SnIn2Ti5 (space group No. 139), neutral tin vacancy, 40-atom cell, from the pure elements by DFT (PBEsol) → formation energy 4.47 eV
CrSeBr (chromium selenide bromide) (space group No. 156), neutral chromium vacancy, 27-atom cell, from the pure elements by PET-OMat-S (machine-learned potential) (remark: doubtful: it includes the strain energy of another functional's geometry) → formation energy 2.23 eV
NbTa3Ti4C8 (space group No. 2), neutral antisite niobium on the tantalum sublattice (site 1 of 2), 32-atom cell, from the pure elements by PET-OMAD-S (machine-learned potential) → formation energy 0.23 eV
W13Ta3 (space group No. 38), neutral tungsten vacancy (site 1 of 7), 32-atom cell, Ta-rich by r2SCAN+SOC (remark: doubtful: it includes the strain energy of another functional's geometry) → formation energy 4.06 eV